First-principles data

compound; space group; case; functional; remark; directional harmonic mean hole mass ⟨1/mh*⟩⁻¹ [mₑ]
SrFI; P63/mmc; -; GLLB-SC; -; 0.765
Sn2CSiO8; C2; +2% biaxial strain parallel to (100); DFT-PBE; doubtful; 6.407
GaScGeSiO7; P1; -1% biaxial strain parallel to (001); DFT (r2SCAN); doubtful; 2.103
GeHf3O8; Immm; -; DFT (LDA); -; 1.742